Calculated properties

PBEsol ΔSCF on r²SCAN+rVV10 geometries gives a surface N atom (bonded to 2 Si, and to Si of the adsorbate; 0.1 Å below the adsorbate-free surface's top heavy atom) beside reacted SiH(NMe2)3 (split into C6H18N3Si (on N and Si) and H (on N)) on beta-Si₃N₄ (0001) (clean surface) (coverage 0.67 per nm²) (remark: its lab check passed, but had no case like this; the surface is metastable, as it has a lower form; other products may be lower) a N 1s binding energy (referenced to the vacuum level of the adsorbate-free surface, calibrated to one measured line) of 403.32 eV and a N 1s binding energy shift relative to the substrate peak of 0.50 eV.